First-principles data

* Hf3AgCa3F20 [No. 176]: r²SCAN mean electron mass 1.10 electron masses
* RbCeMnSe3 [Cmcm]: r²SCAN+rVV10 electron density of states mass 8.9 m_e, effective density of conduction states at 300 K 6.7e+20 per cm³, distance to the next conduction band of its spin 0.00 eV, hole density of states mass 27 m_e, effective density of valence states at 300 K 3.6e+21 per cm³, distance to the next valence band of its spin 0.00 eV
* Ta2CrHg2Se6 [No. 12]: HSE06 computed gap of one spin 0.62 eV
* Ga5Rh2Ba [No. 71]: r²SCAN electrons per atom (filled shells, Ba 5p) 5.9, band centre from the Fermi level (filled shells, Ba 5p) -13.30 eV, electrons per atom (filled shells, Rh 4d) 8.4, band centre from the Fermi level (filled shells, Rh 4d) -2.76 eV, electrons per atom (filled shells, Ga 4s) 1.2, band centre from the Fermi level (filled shells, Ga 4s) -6.34 eV
* gallium(II) telluride [No. 12]: r²SCAN+rVV10 hole density of states mass 0.40 m_e, effective density of valence states at 300 K 6.4e+18 per cm³, distance to the next valence band 0.95 eV
* CoCuSiS4 [No. 74]: HSE06 computed least direct gap 1.54 eV, computed band gap with spin-orbit coupling 1.43 eV
* Ga2AgPd2 [No. 127]: r²SCAN resistivity times mean free path along worst axis 15.4 ×10⁻¹⁶ Ω m²
* TaTlOI4 [No. 5]: r²SCAN + SOC valence spin splitting 0.00 meV, valence spin splitting coefficient α 0.13 eV Å, conduction spin splitting 0.00 meV
* RhHf4N2 [No. 63]: r²SCAN field gradient Vzz (Rh) 12.9 ×10²¹ V/m², field gradient's asymmetry (Rh) 0.65, field gradient Vzz (N) 0.41 ×10²¹ V/m², field gradient's asymmetry (N) 0.40, quadrupole coupling size (N) 0.204 MHz, highest NQR line (N) 0.173 MHz
* Bi2GaHf6 [No. 189]: r²SCAN shear modulus 56.0 GPa, Young's modulus 145 GPa, Poisson ratio 0.29, density 13.1 g/cm³, hydrostatic bulk modulus 113 GPa, universal anisotropy index 0.14
* Tb4Si2O7S3 [No. 141]: r²SCAN energy of formation -3.19 eV per atom
* PaCrGe2O8 [No. 119]: r²SCAN+U field gradient Vzz (Cr) 4.81 ×10²¹ V/m², field gradient's asymmetry (Cr) 0.00, quadrupole coupling size (Cr) 17.4 MHz, highest NQR line (Cr) 8.72 MHz